Simulation summary

r2SCAN+rVV10 gives a HfS$_{2}$/ZrSeS heterobilayer an interlayer binding energy per unit area of 13.6 meV/Å^2, a van der Waals gap of 3.32 Å and an interface dipole energy of -0.0167 eV. r2SCAN+rVV10 gives Cmcm ZrSi2(010) on Fm-3m HfO2(111) a smallest cross-interface atomic separation of 2.22 Å and an interface dipole potential of -0.567 eV.